First-principles data

K3RbMg4Bi4 in I4mm | DFT-r2SCAN | ω_max(Γ) of the simulation cell 252.2 cm^-1 | mixing enthalpy with respect to P4/nmm RbMgBi and P4/nmm KMgBi 1.795 meV/atom
MgS₂Zn in P4̄m2, #115, under biaxial strain of +2% in the (001) plane | DFT-PBEsol | total (electronic + ionic) dielectric constant 8.0
CZnZr₃ in Pm3̄m, #221 | DFT-HSE06 | cell volume per atom 18.2 A^3/atom
Cu2In in Fd-3m | DFT-r2SCAN | bulk resistivity at room temperature 7.1 μΩ·cm
AsLi₂O₄Tl in I4̄2m, #121 | DFT-PBEsol | cell volume per atom 13.2 A^3/atom
Au3SF2 in Immm, +1.6% uniaxial strain along [100] | r²SCAN+D3(BJ) | longest S–neighbour distance in the first coordination sphere 2.447 Å | ⟨ε⊥⟩ -0.650 %
B₈CdMg₃ in P6/mmm, #191 | DFT-PBEsol | bulk modulus K 154 GPa
Heusler Co₂SiTi | DFT-r2SCAN (remark: without LO-TO splitting) | ω_max(Γ) 328 cm^-1
AsCa₄OSb in I4mm, #107, under biaxial strain of +1.6% in the (100) plane | MACE-MPA-0 (machine-learned potential) (remark: without LO-TO splitting) | ω_max(Γ) 365 cm^-1
LiSbSr in P6̄m2, #187 | CAM-B3LYP | calculated direct gap Eg,dir 4.173 eV
SeZn, +4.5% axial strain along [110] at fixed cross-section | DFT-PBEsol | total energy per atom referenced to zero strain 12.95 meV/atom | axial stress under uniaxial loading (tensile positive) 4.529 GPa
LaInF6 in Fm-3m | BEEF-vdW | me* 0.83 m_e